Simulation summary

We ran r²SCAN on Zn substituting for Al (site 2 of 4) in Hf3NbAl8 in Cm (1 in 24) and found that its substitution energy is -0.2 eV.